| formula | system | method | remark | result |
|---|---|---|---|---|
| amorphous Al₂O₃ with 7.2 OH per 100 Å² of surface | benzaldehyde adsorbed, 1.11 nm² cell | transition-state theory on HSE06-D3(BJ)//r2SCAN+rVV10 | not checked against measurements; one patch of a glass that a learned potential made; the slab has a lower form | kB T² d ln k_des/dT for molecular desorption at 250 °C 1.08 eV; log10[k_des,mol (s⁻¹)] at 150 °C 4.9; log10[k_des,mol (s⁻¹)] at 250 °C 7.4; log10[k_des,mol (s⁻¹)] at 350 °C 9.1; log10[k_des,mol (s⁻¹)] at 450 °C 10.2 |
| amorphous SiO₂ with 4.1 OH per 100 Å² of surface | MoO2Cl2 adsorbed on a full inhibitor layer of butyltrihydroxysilane (bound by Si(nBu)(OH)3 + H* → SiC4H11O2* + H2O; 2.8 per nm²), 1.45 nm² cell | transition-state theory on HSE06-D3(BJ)//r2SCAN+rVV10 | not checked against measurements; one patch of a glass that a learned potential made; the slab has a lower form; with estimated vibrations | kB T² d ln k_des/dT for molecular desorption at 400 °C 0.97 eV; log10[k_des,mol (s⁻¹)] at 250 °C 8.7; log10[k_des,mol (s⁻¹)] at 400 °C 10.8; log10[k_des,mol (s⁻¹)] at 550 °C 12.1 |
| Mo (110), bare | 1-octanethiol adsorbed, 1.54 nm² cell | transition-state theory on rev-vdW-DF2//r2SCAN+rVV10 | this method missed its lab check on desorption | kB T² d ln k_des/dT for molecular desorption at 250 °C 2.24 eV; log10[k_des,mol (s⁻¹)] at 150 °C -7.0; log10[k_des,mol (s⁻¹)] at 250 °C -1.8; log10[k_des,mol (s⁻¹)] at 350 °C 1.6; log10[k_des,mol (s⁻¹)] at 450 °C 4.1 |
| amorphous Si₃N₄ with 4.3×10¹⁴ cm⁻² NH₂ and 4.3×10¹⁴ cm⁻² NH | bis(ethylcyclopentadienyl)ruthenium adsorbed on a full inhibitor layer of trichloro(propyl)silane (bound by Si(nPr)Cl3 + H* → SiC3H7Cl2* + HCl; 2.6 per nm²), less one molecule per cell,, 1.16 nm² cell | transition-state theory on r2SCAN+rVV10 | not checked against measurements; one patch of a glass that a learned potential made; the slab has a lower form; with estimated vibrations | kB T² d ln k_des/dT for molecular desorption at 250 °C 0.64 eV; log10 of the attempt frequency for molecular desorption in s⁻¹ at 250 °C 18.2; log10[k_des,mol (s⁻¹)] at 150 °C 10.6; log10[k_des,mol (s⁻¹)] at 250 °C 12.1; log10[k_des,mol (s⁻¹)] at 350 °C 13.1 |
| amorphous HfO₂ with 6.7 OH per 100 Å² of surface | N,N-dimethylaniline adsorbed, 1.19 nm² cell | transition-state theory on r2SCAN+rVV10 | not checked against measurements; one patch of a glass that a learned potential made | kB T² d ln k_des/dT for molecular desorption at 250 °C 1.11 eV; log10 of the attempt frequency for molecular desorption in s⁻¹ at 250 °C 18.7; log10[k_des,mol (s⁻¹)] at 150 °C 5.5; log10[k_des,mol (s⁻¹)] at 250 °C 8.0; log10[k_des,mol (s⁻¹)] at 350 °C 9.7; log10[k_des,mol (s⁻¹)] at 450 °C 10.9 |
| bare TiN(100) | bis(ethylcyclopentadienyl)ruthenium adsorbed on a full inhibitor layer of trimethoxy(phenyl)silane (bound by SiPh(OMe)3 → SiC8H11O2* + CH3O*; 1.1 per nm²), less one molecule per cell,, 1.78 nm² cell | transition-state theory on optB88-vdW//r2SCAN+rVV10 | not checked against measurements; with estimated vibrations | kB T² d ln k_des/dT for molecular desorption at 250 °C 1.24 eV; log10[k_des,mol (s⁻¹)] at 150 °C 3.4; log10[k_des,mol (s⁻¹)] at 250 °C 6.3; log10[k_des,mol (s⁻¹)] at 350 °C 8.2 |
| hydroxylated monoclinic ZrO₂ (-111) surface with a bridging OH density of 4.5 nm⁻² | H2O adsorbed on a full inhibitor layer of (dimethylamino)trimethylsilane (bound by SiMe3(NMe2) + H* → SiC3H9* + C2H7N; 3.0 per nm²), 1.33 nm² cell | transition-state theory on rev-vdW-DF2//r2SCAN+rVV10 | r2SCAN+rVV10 missed its lab check on layers' densities and losses | kB T² d ln k_des/dT for molecular desorption at 250 °C 0.59 eV; log10[k_des,mol (s⁻¹)] at 150 °C 9.6; log10[k_des,mol (s⁻¹)] at 250 °C 11.0; log10[k_des,mol (s⁻¹)] at 350 °C 11.9; log10[k_des,mol (s⁻¹)] at 450 °C 12.5 |
| Ru (0001), bare | methoxo(methyl)bis(methylcyclopentadienyl)hafnium adsorbed on a full inhibitor layer of bis(dimethylamino)dimethylsilane (bound by SiMe2(NMe2)2 → SiC6H17N2* + ½ H2; 1.9 per nm²), less one molecule per cell,, 1.57 nm² cell | transition-state theory on optB88-vdW//r2SCAN+rVV10 | not checked against measurements; with estimated vibrations | kB T² d ln k_des/dT for molecular desorption at 250 °C 1.45 eV; log10[k_des,mol (s⁻¹)] at 150 °C 4.1; log10[k_des,mol (s⁻¹)] at 250 °C 7.4; log10[k_des,mol (s⁻¹)] at 350 °C 9.7 |
| wurtzite CoO(0001) with 5.7 bridging OH per nm² (a model of native cobalt oxide) | 3-hexyne adsorbed, 1.40 nm² cell | transition-state theory on HSE06-D3(BJ)//r2SCAN+rVV10 | not checked against measurements | kB T² d ln k_des/dT for molecular desorption at 250 °C 0.61 eV; log10[k_des,mol (s⁻¹)] at 150 °C 9.5; log10[k_des,mol (s⁻¹)] at 250 °C 10.9; log10[k_des,mol (s⁻¹)] at 350 °C 11.9; log10[k_des,mol (s⁻¹)] at 450 °C 12.5 |
| bare W(110) | MoCl5 adsorbed on a full inhibitor layer of butanethiol (bound by BuSH → C4H9* + S* + ½ H2; 2.7 per nm²), less one molecule per cell,, 1.48 nm² cell | transition-state theory on optB88-vdW//r2SCAN+rVV10 | not checked against measurements; with estimated vibrations | kB T² d ln k_des/dT for molecular desorption at 400 °C 5.06 eV; log10[k_des,mol (s⁻¹)] at 250 °C -30.1; log10[k_des,mol (s⁻¹)] at 400 °C -19.2; log10[k_des,mol (s⁻¹)] at 550 °C -12.3 |
| amorphous TiO₂ with 4.1 OH per 100 Å² of surface | TiCl4 adsorbed on a full inhibitor layer of aniline (bound by aniline + OH* → C6H6N* + H2O; 2.7 per nm²), less one molecule per cell,, 1.46 nm² cell | transition-state theory on HSE06-D3(BJ)//r2SCAN+rVV10 | not checked against measurements; one patch of a glass that a learned potential made; with estimated vibrations | kB T² d ln k_des/dT for molecular desorption at 250 °C 2.33 eV; log10[k_des,mol (s⁻¹)] at 150 °C -11.0; log10[k_des,mol (s⁻¹)] at 250 °C -5.6; log10[k_des,mol (s⁻¹)] at 350 °C -2.0 |
| Cu (111), bare | RuO4 adsorbed on a full inhibitor layer of aniline (bound by aniline → C6H6N* + ½ H2; 5.4 per nm²), 1.48 nm² cell | transition-state theory on r2SCAN+rVV10 | not checked against measurements; with estimated vibrations | kB T² d ln k_des/dT for molecular desorption at 250 °C 0.52 eV; log10 of the attempt frequency for molecular desorption in s⁻¹ at 250 °C 15.4; log10[k_des,mol (s⁻¹)] at 150 °C 9.2; log10[k_des,mol (s⁻¹)] at 250 °C 10.4; log10[k_des,mol (s⁻¹)] at 350 °C 11.2 |